Within r2SCAN meta-GGA, F on C's site next to Sc on Si's site in 4H-SiC (P63mc) (4H polytype, charge 0, on the C site with 4 Si at 1.89 Å and the Si site with 4 C at 1.89 to 1.90 Å, atom: Sc with 1 F at 2.01 Å and 3 C at 2.11 to 2.12 Å, part of the defect) is found to have a net Bader charge on Sc in the ground state of 1.74 e.

A N–Ge defect pair (N_i–Ge_Ga) in α-gallium nitride (total magnetic moment 2 μB for q = +2 and 1 μB for q = +1) was studied in DD-r2SCAN (remark: the pair isn't bound at some charges; such barriers missed their lab check, and real ones can be far lower), where its nonradiative electron capture barrier in the Marcus approximation, charge state +2 before capture equals 0.59 eV, its ΔEb for hole capture, q = +1 (classical, from potential energy curves along the configuration coordinate) equals 0.13 eV and its non-radiative hole-capture barrier by Marcus theory, starting from charge state +1 equals 0.10 eV.

Within PBEsol on HSE06 geometries, Ti on Mg's site next to a vacancy of Mg in MgO (Fm-3m) (charge +1, spin 1/2, about Cs symmetry, nucleus: Mg with 6 O at 2.01 to 2.23 Å, 2.23 Å from the atom with the most spin) (remark: HSE06, which gave the structure, may spread the hole too far; the isotropic part lacks core polarization) is found to have an A_iso(²⁵Mg) of 2.73 MHz and an axial component b of the ²⁵Mg hyperfine tensor (A∥ = A_iso + 2b) of -0.47 MHz.

Within r2SCAN meta-GGA, the Σ7 (321) symmetric tilt boundary about [-111] in CsCl-type NiAl with cobalt in place of aluminum (1.09 solute atoms/nm²) (remark: not checked against measurements) is found to have a segregation energy relative to the equivalent site in bulk NiAl (negative if bound), most stable site of -0.29 eV.

Within r2SCAN+rVV10, wz-ZnO with a cation-site Be concentration of 25% ((0001) thin film, +1% epitaxial strain, one Zn36Be12O48 SQS supercell, lowest unconstrained path found for ferroelectric switching of 48 f.u.) is found to have a volume per cation at the transition state of 21.25 Å³, a c/a at the transition state of 1.616 and a calculated E_gap (at the transition state) of 2.06 eV.

NF3 adsorbed on θ-TaN(0001), with a full layer of NH in the places of the next N (coverage 1.12 per nm², intact) was studied in r2SCAN+rVV10 (remark: an idealized termination; at best metastable, as a reacted form is lower in r2SCAN+rVV10), where its E_def,surf equals 0.00 eV, its adsorbate contribution to the deformation energy equals 0.00 eV, its adsorbate-surface interaction energy E_int at the adsorbed geometry equals -0.20 eV, its nonlocal dispersion contribution to the adsorption energy equals -0.16 eV, its change in zero-point vibrational energy on adsorption equals 0.01 eV and its highest harmonic vibrational frequency of the adsorbate equals 1037 cm⁻¹.

S diffusion toward the bulk at the Al-terminated Al3Ta(110) surface (1.4 S atoms/nm², from the most stable surface site to the most stable site 2.15–5 Å below the surface) was studied in r2SCAN+rVV10 + harmonic transition-state theory on rescaled rev-vdW-DF2 geometries and vibrations (remark: not checked against measurements; the saddle leads to a state with a displaced host atom), where its decimal logarithm of the rate constant k in reciprocal seconds at 200 °C equals -59.2, its decimal logarithm of the rate constant k in reciprocal seconds at 300 °C equals -46.6 and its decimal logarithm of the rate constant k in reciprocal seconds at 400 °C equals -37.8.

Within r2SCAN+rVV10, perovskite SrZrO3 with 1 Ga for Zr and 1 F for O in 8 formula units (lowest arrangement found, stress-free, space group P1) (remark: not checked against measurements) is found to have an avg. bond distance for Sr of 2.675 angstrom, a min. Sr bond length of 2.490 angstrom, a Sr effective coordination number of 8, a maximum displacement d_max of Sr from its ideal site of 0.21 angstrom, an avg. bond distance for Zr of 2.089 angstrom and a min. Zr bond length of 1.975 angstrom.

Within r2SCAN on r2SCAN+rVV10 geometries, the reaction Si-N + HBr → Si-Br + H-N of one molecule with one Si-N bond in non-crystalline SiOCN with 11 atom % H (represented by Si40O40N18C10H14) (single typical bond, r = 1.74 Å, nearest neighbors 3 O + 1 N for the attacked Si and 1 H + 2 Si for the leaving N, θ = 107° and 139° to the bond at that N) (remark: barely checked against measurements; the glass is a bond-switching model; probably about 0.2 eV too low, to judge by coupled cluster on molecules; the attacked bond doesn't fully break) is found to have an energy of the activated complex relative to the free gas and the bare glass of 2.13 eV and an ETS − E(lowest state of the molecule beside the bond) of 2.28 eV.

the reaction SiH3N(CH3)2* → N(CH3)2* + SiH3* on Ni-terminated δ-Ni2Si(100) (axes b < a < c) precovered with 22.9 Ni per nm² (1.05 nm² cell) was studied in rev-vdW-DF2 (remark: this method missed its lab check on clean surfaces' barriers; a pose with a barely broken bond is lower; an adsorbed state may be short-lived; it may split as it lands), where its activation energy from the adsorbed reactant equals 1.18 eV.

Within optB88-vdW//rev-vdW-DF2, the reaction Al(Me-amd)(CH3)* → Al(Me-amd)* + CH3* on Al/Ru-terminated RuAl(110) (Me-amd: N,N'-dimethylacetamidinate) (remark: the same calculation in rev-vdW-DF2 missed its lab check) is found to have an activation energy from the adsorbed reactant of 0.16 eV.

Within HSE06 hybrid DFT, a Mn substitutional on Al in α-aluminum oxide (charge -1, spin 5/2, about C3 symmetry, nucleus: Al with 6 O at 1.80 to 2.00 Å, 3.16 Å from the atom with the most spin, mean of 3 alike) (remark: the isotropic part lacks core polarization) is found to have an isotropic component of the aluminum-27 hyperfine interaction of 1.26 MHz and an axial part b of the aluminum-27 hyperfine interaction (A∥ = A_iso + 2b) of 0.63 MHz.